Task: estimate the LAK result for FeCoPdCu (space group Pmmm) (+3% biaxial strain in the (001) plane).
Answer: average DOS within approximately ±0.2 eV of the Fermi level 0.504 states/eV per atom, Fermi velocity averaged over the Fermi surface 4.193 10⁵ m/s, spin polarisation in the vicinity of the Fermi level -61.45 % and highest spin magnetic moment among all atomic sites 3.284 μB

Task: estimate the DFT (PBEsol) result for C5Si3 (space group P3m1).
Answer: average DOS within approximately ±0.2 eV of the Fermi level 0.154 states/eV per atom

Q: What does DFT (r2SCAN) give for indium ruthenium iron oxide (In2RuFeO6) (space group R3) (same cell size and shape as Bi2RuFeO6) (remark: doubtful: the average over energy may be far from the value at the Fermi level itself, and can even change the other way)?
A: The average DOS within approximately ±0.2 eV of the Fermi level is 0.583 states/eV per atom and the spin polarisation in the vicinity of the Fermi level is 16.34 %.

Task: estimate the DFT (PBEsol) result for Ni3Zn intermetallic (space group Pm-3m).
Answer: average DOS within approximately ±0.2 eV of the Fermi level 1.040 states/eV per atom, Fermi velocity averaged over the Fermi surface 2.436 10⁵ m/s, spin polarisation in the vicinity of the Fermi level -44.41 %, polycrystalline shear modulus in the Voigt-Reuss-Hill approximation 75.60 GPa, Young's modulus (Voigt–Reuss–Hill average) 201.5 GPa and elastic tensor component C11 249.6 GPa

Q: What does DFT (PBE) give for B1 scandium phosphide (pressure: 16 GPa)?
A: The average DOS within approximately ±0.2 eV of the Fermi level is 0.130 states/eV per atom.

Q: What does DFT (PBE) give for MnFeNi2 intermetallic (space group Pmmm) ([001] axis strained by -3.6%, remaining dimensions unchanged)?
A: The average DOS within approximately ±0.2 eV of the Fermi level is 1.008 states/eV per atom, the spin polarisation in the vicinity of the Fermi level is -18.17 %, the highest spin magnetic moment among all atomic sites is 3.151 μB, the E_strained − E_unstrained is 10.15 meV/atom and the stress along the uniaxial loading direction (positive for tension) is -7.038 GPa.

Q: What does DFT (r2SCAN) give for CuZr intermetallic (space group Cm)?
A: The average DOS within approximately ±0.2 eV of the Fermi level is 0.937 states/eV per atom.

Q: What does DFT-LDA give for europium selenide (space group Fm-3m) (same cell size and shape as EuS) (remark: doubtful)?
A: The average DOS within approximately ±0.2 eV of the Fermi level is 0.787 states/eV per atom and the spin polarisation in the vicinity of the Fermi level is 79.21 %.

Q: What does rSCAN give for hafnium zirconium vanadium nitride (Hf2Zr2VN5) (space group R-3m)?
A: The average DOS within approximately ±0.2 eV of the Fermi level is 0.396 states/eV per atom.

Task: estimate the DFT (PBE) result for Fe6PtCo intermetallic (space group P4/mmm) (-1.5% isotropic strain within the (110) plane).
Answer: average DOS within approximately ±0.2 eV of the Fermi level 0.541 states/eV per atom, spin polarisation in the vicinity of the Fermi level -37.05 % and highest spin magnetic moment among all atomic sites 2.805 μB

Task: estimate the DFT-LDA result for zinc telluride (space group P6_3/mmc) (same cell size and shape as MnTe).
Answer: average DOS within approximately ±0.2 eV of the Fermi level 0.317 states/eV per atom and Fermi velocity averaged over the Fermi surface 4.658 10⁵ m/s

Task: estimate the DFT (PBE) result for vanadium nitride (space group P6_3/mmc) (NiAs-type starting geometry).
Answer: average DOS within approximately ±0.2 eV of the Fermi level 0.497 states/eV per atom, Fermi velocity averaged over the Fermi surface 2.720 10⁵ m/s and total energy with respect to the P63/mmc structure 39.46 meV/atom

Q: What does DFT-LDA give for PtNi5 (space group Pmmm) (-3% uniaxial strain along [001])?
A: The average DOS within approximately ±0.2 eV of the Fermi level is 1.726 states/eV per atom, the spin polarisation in the vicinity of the Fermi level is -71.40 % and the highest spin magnetic moment among all atomic sites is 0.687 μB.

Task: estimate the LAK result for hafnium titanium iridium silicide (HfTi2IrSi4) (space group Pm) (+1.5% isotropic strain within the (001) plane).
Answer: average DOS within approximately ±0.2 eV of the Fermi level 0.436 states/eV per atom

Q: What does DFT (PBEsol) give for TaRuCo2 intermetallic (space group P4/mmm) (strained +1.5% in shear between [001] and [110])?
A: The average DOS within approximately ±0.2 eV of the Fermi level is 1.074 states/eV per atom and the Fermi velocity averaged over the Fermi surface is 3.122 10⁵ m/s.

Task: estimate the DFT (r2SCAN) result for WPb2 intermetallic (space group P6_222) (pressure: 0.5 GPa).
Answer: average DOS within approximately ±0.2 eV of the Fermi level 0.573 states/eV per atom

Q: What does PBE+D3(BJ) give for InAlTe3 (space group P63/mmc) (remark: doubtful)?
A: The average DOS within approximately ±0.2 eV of the Fermi level is 0.129 states/eV per atom.

Task: estimate the DFT (PBEsol) result for ordered Hf1.5Zr0.5CN (space group Pm).
Answer: average DOS within approximately ±0.2 eV of the Fermi level 0.247 states/eV per atom

Q: What does DFT (PBE) give for YAgAs2 (space group P4/nmm)?
A: The average DOS within approximately ±0.2 eV of the Fermi level is 0.286 states/eV per atom.

Task: estimate the RPBE result for NiAu (space group R-3m) (-3% biaxial strain in the (0001) plane).
Answer: average DOS within approximately ±0.2 eV of the Fermi level 1.190 states/eV per atom, Fermi velocity averaged over the Fermi surface 3.074 10⁵ m/s, spin polarisation in the vicinity of the Fermi level -66.01 % and highest spin magnetic moment among all atomic sites 0.459 μB

Q: What does AM05 give for W2GeSi3 (space group Amm2) (remark: doubtful: the k-mesh, or the interpolation on it, may be too coarse)?
A: The average DOS within approximately ±0.2 eV of the Fermi level is 0.127 states/eV per atom.

Task: estimate the DFT (PBE) result for L12 scandium trialuminide (pressure: 12 GPa).
Answer: average DOS within approximately ±0.2 eV of the Fermi level 0.288 states/eV per atom, Fermi velocity averaged over the Fermi surface 7.902 10⁵ m/s, free-carrier plasma energy averaged over all directions 5.993 eV and product of resistivity and electron mean free path, averaged over directions 12.47 10⁻¹⁶ Ω m²

Task: estimate the LDA (VWN) result for NiAg intermetallic (space group P-6m2) (remark: doubtful).
Answer: average DOS within approximately ±0.2 eV of the Fermi level 0.988 states/eV per atom and spin polarisation in the vicinity of the Fermi level -34.36 %

Q: What does DFT-LDA give for WVS2Se2 (space group P-6m2) (uniaxial strain ∥ [1-100]: +2%)?
A: The average DOS within approximately ±0.2 eV of the Fermi level is 0.566 states/eV per atom and the highest spin magnetic moment among all atomic sites is 0.000 μB.

Task: estimate the DFT (r2SCAN) result for Hf2CGe (space group Imm2) (same cell size and shape as Hf2CSi).
Answer: average DOS within approximately ±0.2 eV of the Fermi level 0.646 states/eV per atom and Fermi velocity averaged over the Fermi surface 3.541 10⁵ m/s

Task: estimate the DFT (PBEsol) result for VH (space group Fm-3m) (on the lattice of NiH).
Answer: average DOS within approximately ±0.2 eV of the Fermi level 0.671 states/eV per atom, Fermi velocity averaged over the Fermi surface 3.743 10⁵ m/s, elastic tensor component C11 397.4 GPa, elastic tensor component C12 424.5 GPa and elastic tensor component C44 -63.12 GPa

Task: estimate the SCAN result for Co2PtPd (space group P4/mmm).
Answer: average DOS within approximately ±0.2 eV of the Fermi level 0.793 states/eV per atom, Fermi velocity averaged over the Fermi surface 3.990 10⁵ m/s, spin polarisation in the vicinity of the Fermi level -64.25 % and highest spin magnetic moment among all atomic sites 2.174 μB

Q: What does DFT (PBE) give for CsCl-type LaZn (space group Pm-3m)?
A: The average DOS within approximately ±0.2 eV of the Fermi level is 1.077 states/eV per atom, the Fermi velocity averaged over the Fermi surface is 3.892 10⁵ m/s, the polycrystalline shear modulus in the Voigt-Reuss-Hill approximation is 25.58 GPa, the Young's modulus (Voigt–Reuss–Hill average) is 65.01 GPa, the elastic tensor component C11 is 68.74 GPa and the elastic tensor component C12 is 36.48 GPa.

Task: estimate the PBE+D3 result for Pb2CGe (space group P-4m2).
Answer: average DOS within approximately ±0.2 eV of the Fermi level 0.336 states/eV per atom

Q: What does DFT (PBEsol) give for ThZn2 intermetallic (space group P6/mmm)?
A: The average DOS within approximately ±0.2 eV of the Fermi level is 0.969 states/eV per atom and the Fermi velocity averaged over the Fermi surface is 3.641 10⁵ m/s.

Q: What does PBE+D3(BJ) give for In2B2PSb3 (space group P3m1)?
A: The average DOS within approximately ±0.2 eV of the Fermi level is 0.190 states/eV per atom.

Q: What does DFT (r2SCAN) give for IrCo2NiAl4 intermetallic (space group Pmmm) (-2.25% isotropic strain within the (001) plane)?
A: The average DOS within approximately ±0.2 eV of the Fermi level is 0.292 states/eV per atom, the spin polarisation in the vicinity of the Fermi level is 23.45 % and the highest spin magnetic moment among all atomic sites is 0.686 μB.